* Mg5CdTe2SSe3 (space group Pmm2): GGA-PBEsol (remark: doubtful: the cell and its end members may not have kept one structure) formation energy referenced to the Pmm2 phases of Mg5CdS3Se3 and Mg5CdTe3Se3 14.07 meV atom⁻¹
* magnesium tantalum oxide Mg2TaO3 (space group C2/m): LAK near-Fermi-level density of states (DOS, window half-width ≈ 0.4 eV) 0.297 states/eV per atom